DFT (PBEsol) predicts that ordered Cd0.5Hg0.5S in P-4m2, no. 115 has a polycrystalline shear modulus in the Voigt-Reuss-Hill approximation of 16.56 GPa, a Hill-averaged Young's modulus of 45.58 GPa, a max. Γ phonon freq. (computed cell) of 282.6 1/cm, an enthalpy of mixing ΔH_mix from the F-43m end members HgS and CdS of 3.683 meV atom⁻¹, a Poisson's ratio ν_H in the Hill approximation of 0.376 and an aggregate compressional wave velocity V_P of 3.659 km/s.